First-principles data

[HISS] SrRu2Ga5 [C2/m]: average volume per atom = 18 Å³ per atom